DFT results

CrTi17O36 in Cm
functional: r2SCAN+U
shear modulus G: 63 GPa
E: 172 GPa

ordered Ge0.125Si0.875C in #216
functional: G0W0@r2SCAN
calculated E_g^G₀W₀: 2.63 eV

cubic BaFeO3 in Pm-3m
functional: two-component LDA
positron lifetime in the defect-free lattice: 130 ps

RaHgTe2 in #140
functional: an optimally tuned hybrid (PBE-based, with a spin-orbit correction)
calculated optimally tuned hybrid-functional separation between the lowest direct gap and the fundamental gap: 0.15 eV